AgAu2GeTe4 (I-42m) by r2SCAN+rVV10 → D(EF) with spin-orbit interaction 0.50 per eV per atom
HfZr2AgN (P4/mmm) by r2SCAN meta-GGA → Im ε_inter at ħω = 3 eV 17, Im ε_inter at ħω = 5 eV 5.5
C6H6IKO4S (P21/c) by r2SCAN+rVV10 → electric field gradient Vzz at K 1.29 ×10²¹ V/m², asymmetry parameter of the electric field gradient at K 0.91, absolute value of the nuclear quadrupole coupling constant of potassium 1.89 MHz, max. NQR freq. (K) 1.07 MHz, electric field gradient Vzz at S 0.41 ×10²¹ V/m², asymmetry parameter of the electric field gradient at S 0.94
CdBeO2 (Pna21) by r2SCAN meta-GGA → number of 4d electrons per cadmium atom in filled states 9.9, barycentre of the filled part of the Cd 4d band referenced to the valence band edge Ev -6.64 eV, number of 2p electrons per oxygen atom in filled states 5.1, barycentre of the filled part of the O 2p band referenced to the valence band edge Ev -2.19 eV
CsThTe2Br (P21/m) by r2SCAN+rVV10 shifted to the HSE06 gap → n(589 nm) nearly ⊥ bc 2.32, refractive index (589 nm, 8° from c) 2.55, index of refraction for b-polarized light (589 nm) 2.83
MgCuGa2 (Cmcm) by r2SCAN meta-GGA → V/N 15.9 Å3/atom
BaMg6Tl2 (P4/mmm) by r2SCAN meta-GGA → enthalpy of formation -0.18 eV/atom
La3CO2 (P-3m1) by r2SCAN meta-GGA → L* 51, CIELAB red-green coordinate a* 0.00, colour coordinate b* 4, CIELAB chroma C* 4